Simulation summary

crystal  case  method  remark  ETS − E(separated reactants) [eV]  activation barrier from the adsorbed state [eV]  inhibitor-induced shift in transition-state energy (inhibited minus uninhibited surface, each at its best site) [eV]  reaction energy from the separated reactants to the adsorbed products [eV]  ΔE, separated reactants → separated products [eV]
methylated a-SiO₂ (SiOCH model) with 2.8 Si-CH₃ and 1.4 OH per nm²  reaction O-H* + Ru(EtCp)2 → O-Ru(EtCp)* + EtCpH (Ru(EtCp)2 = bis(ethylcyclopentadienyl)ruthenium) at a full inhibitor layer of (dimethylamino)dimethyl(octyl)silane (bound by SiMe2(nOct)(NMe2) + H* → SiC10H23* + C2H7N; 0.7 per nm²), A = 1.45 nm² per cell  ωB97M-V//r2SCAN+rVV10  not checked against measurements; one patch of a glass that a learned potential made; the slab may have a lower form  1.89  2.70  0.45  1.01  2.59
amorphous Si3N4 with 4.3 NH2 and 4.3 NH per nm²  reaction Mo(CO)6 → Mo(CO)5* + CO at a full inhibitor layer of butylamine (bound by BuNH2 → C4H11N*; 1.7 per nm²), less one molecule per cell,, 1.16 nm² cell  r2SCAN+rVV10  not checked against measurements; its edge-sharing tetrahedra may be unusually reactive; one patch of a glass that a learned potential made; the slab has a lower form  0.56  1.15  0.02  0.07  0.08